When GaZn$_{2}$Ti$_{3}$ [#123] is calculated with GGA-PBEsol, the C$_{33}$ is 173.5 GPa, the C$_{44}$ is 111.1 GPa and the Poisson's ratio (Voigt–Reuss–Hill average) is 0.306.
When the (100) surface of Fe2PdNi [I4/mmm] (3.6 Å film) is calculated with rMS-RPBEl (remark: doubtful: it includes the strain energy of another functional's geometry), the surface energy σ is 2.0 J m⁻².
We ran HSE on a neutral vacant oxygen site ($\mathrm{Vac_{O}}$) in IrScBa$_{2}$O$_{6}$ [#225] (supercell of 30 atoms) and found that its mean density of states in a window of roughly ±0.4 eV centred on E$_{F}$ is 0.096 states/eV per atom, its near-E$_{F}$ spin polarization is -99.76 %, its net spin magnetisation per cell is 6 μ_B and its maximum atom-resolved spin moment is 1.280 μ_B.
We ran DFT-LDA on the (11-20) AgLuTe$_{2}$ surface [#164] (10.6 Å thick film) and found that its valence band maximum below the vacuum level is 5.3 eV.
When the (110) Pb$_{4}$SSe$_{2}$Te surface [#123] (6.2 Å thick film) is calculated with GGA-PBEsol, the electron affinity is 3.3 eV.
When a sheet of Zr2TiPdTe8 [Pm] (1 layer) is calculated with r²SCAN (remark: doubtful: it includes the strain energy of another functional's geometry), the formation energy from the elements is -0.8 eV atom⁻¹.
When a neutral vacant niobium site ($\mathrm{Vac_{Nb}}$) (next to 12 Fe and 4 Nb) in Fe$_{8}$Nb$_{3}$Y [#156] (supercell of 36 atoms) is calculated with r²SCAN, the mean density of states in a window of roughly ±0.4 eV centred on E$_{F}$ is 0.763 states/eV per atom, the near-E$_{F}$ spin polarization is 1.09 %, the net spin magnetisation per cell is 45.36 μ_B and the maximum atom-resolved spin moment is 2.667 μ_B.
When Co$_{3}$TaTi$_{2}$ [#123] is calculated with SevenNet-l3i5 (machine-learned potential), the bulk elastic modulus is 166 GPa.
We ran r2SCAN+SOC on Hg substituting for Zn (site 2 of 2) in Sr4Pd5Zn3 [P-6m2] (1 in 9) (remark: doubtful: it includes the strain energy of another functional's geometry) and found that its substitution energy is -0.3 eV.
When a two-dimensional crystal of Sn$_{2}$HfS$_{3}$Se$_{3}$ [#146] (1 ML) is calculated with rVV10, the calculated direct gap E$_{g}$,dir is 0.804 eV.
We ran GGA-PBEsol on a neutral Te vacancy (next to 6 Sr) in Sr4CaTe5 [I4/mmm] (30-atom cell) (remark: doubtful) and found that its net spin magnetisation per cell is 0.168 μ_B and its maximum atom-resolved spin moment is 0.007 μ_B.
We ran r²SCAN on Cu$_{4}$Ag$_{2}$As$_{2}$Se$_{3}$S$_{5}$ [#8] and found that its calculated band gap E$_{g}$ is 0.2 eV.
When a chlorine atom occupying a selenium lattice site ($\mathrm{Cl_{Se}}$) in Pt$_{3}$Rb$_{2}$Se$_{4}$ [#69] (dopant: Cl, 25%) is calculated with HSE, the calculated largest eigenvalue gap in the neighborhood of the Fermi level is 0.757 eV and the calculated E$_{LUMO}$ − E$_{HOMO}$ is 0.000 eV.
When the (010) YO$_{2}$ surface [#12] (7.4 Å thick film) is calculated with HSE, the calculated band gap E$_{g}$ is 3.9 eV.
When a neutral native rhodium interstitial ($\mathrm{Rh_{i}}$) in Rh$_{2}$CaO$_{6}$ [#162] (27-site supercell, all Δμ = 0 relative to the elemental phases) is calculated with GGA-PBEsol (remark: doubtful), the defect formation energy is -1.3 eV.
When a two-dimensional crystal of Sb$_{4}$STe$_{5}$ [#12] (1 ML) is calculated with rSCAN (remark: doubtful: it includes the strain energy of another functional's geometry), the formation energy from the elements is -0.1 eV atom⁻¹.